Simulation summary

The reaction Al-N + NH3 → Al-NH2 + H-N of one molecule with one Al-N bond in AlN glass (at one 1.86 Å bond picked for a low transition state, with the attacked Al bonded to 4 N, and the leaving N to 4 Al at angles of 86°, 107° and 162° to the bond) was studied in r2SCAN+rVV10 (remark: barely checked against measurements; a learned potential made the glass; other bonds change too; probably about 0.2 eV too low, to judge by coupled cluster on molecules; the search is unsure in glasses with a metal; includes the molecule's move from another atom, where it may react more easily; next to no barrier is left with zero-point energy; the attacked bond doesn't fully break), where its reaction barrier measured from the molecule's most stable state beside the bond equals 0.11 eV. Within HSE06 on r2SCAN geometries, an O atom (bonded to 2 In and 1 Zn at 1.93 to 2.08 Å) in amorphous indium zinc oxide with an atomic In:Zn ratio of 1:1 (defect-free, quenched sample 3) (remark: such values missed their lab check; a learned potential made the glass) is found to have a ¹⁷O QCC (C_Q) of 4.15 MHz. A regular C-C bond with added H (charge 0; spin moment 1 μB; 1.0 Å into the 4H-SiC from the interface at the Si face (0001) of 4H-SiC; nearest its centre are C at 0.7 Å, C at 1.2 Å and H at 1.3 Å) in a stack of model 4 of the polar SiO₂/4H-SiC interfaces was studied in PBEsol on HSE06 geometries (remark: atoms' shifts narrowly missed their lab check; one small model of the interface; the passivant doesn't stay bonded at the defect; the named bond stays whole, and another breaks), where its initial-state C 1s XPS shift produced by the defect at a single atomic site 0.7 Å from its center equals -0.80 eV, its initial-state C 1s XPS shift produced by the defect at a single atomic site 1.2 Å from its center equals 0.01 eV, its initial-state C 1s XPS shift produced by the defect at a single atomic site 2.0 Å from its center equals 0.00 eV, its initial-state C 1s XPS shift produced by the defect at a single atomic site 2.3 Å from its center equals -1.18 eV, its initial-state contribution to the defect-induced Si 2p binding-energy shift ΔEB of an individual atom 2.5 Å from the defect center (algebraically lower of 2 distinct shifts at that distance) equals 0.07 eV and its change in Si 2p binding energy on introducing the defect (initial-state model, single atom, higher in value of 2 kinds of site 2.5 Å from the defect centre) equals 0.13 eV. Within DFT (PBEsol), randomly placed Ta vacancies in TaN (Fm-3m) (5.8 per 100 lattice sites, or 12% of the Ta sites) (remark: the perfect host distorts too; part may come from the host's own distortion) is found to have a root-mean-square displacement of atoms from their ideal lattice positions of 0.15 angstrom and a largest principal strain against the perfect crystal at equal volume (in any cell, uncertain by up to 2 points) of 1.0 %. Within r2SCAN+rVV10, the etch step (*Si)2(*SiH)SiF + H2O(g) → (*Si)2SiF(OH) + *SiH2 (H2O breaking the Si-Si dimer bond) on Si(100)-(2×1):H with one H on each dimer atom (1.18 nm² cell) is found to have an interatomic Si-O distance in the activated complex (bond made by the reaction) of 1.88 angstrom, an interatomic Si-H distance in the activated complex (bond made by the reaction) of 2.23 angstrom, a r(O-H) at the TS, bond broken of 1.01 angstrom, a r‡(Si-Si), bond cleaved in the reaction of 3.11 angstrom and a lower bound on the imaginary frequency of the transition state of 235 cm⁻¹. the gas-phase dissociative ionization e⁻ + HfBr(NMe2)3 → Hf(NMe2)3⁺ + Br + 2 e⁻ was studied in PBE0-D3(BJ)//ωB97X-D3(BJ) (remark: not checked against measurements), where its thermochemical threshold at 0 K equals 10.22 eV. Within r2SCAN meta-GGA, a cobalt interstitial in zincblende Si₀.₅Ge₀.₅ (F-43m, cubic) (an ordered alloy, in its lowest form at each charge) (remark: the spin is unsure; not checked against measurements) is found to have a relaxation volume ΔV_rel of the 0 charge state of 4.3 Å³, a biaxial strain coefficient of the formation energy, (001) plane, tensile strain positive, charge state q = 0 of -29 meV/% and a formation energy change per unit tensile strain under [110] uniaxial stress, defect charge 0 of -14 meV/%. wurtzite GaN with Zn on 4.17% of the cation sites and Zr on 4.17% of the cation sites (stress-free, one quasi-random Ga44Zn2Zr2N48 cell, uniform polarization reversal through the layered hexagonal structure) was studied in r2SCAN+rVV10 (remark: not checked against measurements), where its barrier height for polarization switching equals 427.0 meV per formula unit, its relative energy of the reversed state (initial state = 0, dopants not redistributed) equals 1.1 meV per formula unit and its half the switched polarization along c equals 131.4 μC cm⁻². Within RPBE//rev-vdW-DF2, MoCp(CO)2 adsorbed on Mo(111) (remark: the same calculation in rev-vdW-DF2 missed its lab check) is found to have an E_f (vs. Mo(s), CH₄(g), H₂O(g), H₂(g)) of 8.44 eV. the gas-phase TaBr₅ + CH₃ abstraction product complex before separation into TaBr₄ and CH₃Br (doublet) was studied in ωB97X-D3(BJ), where its interatomic distance R(Ta-Br) for the bond cleaved during the reaction equals 2.75 angstrom, its Mayer bond order (MBO) of the Ta–Br bond cleaved during the reaction equals 0.42, its C–Br distance (bond formed in the reaction) equals 1.93 angstrom and its MBO(C–Br) for the bond formed during the reaction equals 0.97. Within r2SCAN+rVV10//rev-vdW-DF2, the reaction SiHCl3* → SiCl3* + H* on Si-terminated NiSi2(111) (remark: not checked against measurements) is found to have a ΔE_rxn (species adsorbed separately) of -0.97 eV. Within HSE06-D3(BJ) on r2SCAN+rVV10 geometries, a 4-layer stack of H-MoTe2 in AbA CaC AcA CbC stacking (sites lettered from the bottom, anions in capitals) (remark: not checked against measurements) is found to have a change in electrostatic potential from the bottom vacuum to the top vacuum of 0.1 mV and an OOP 2D polarization (positive when pointing up) of 0.001 pC/m.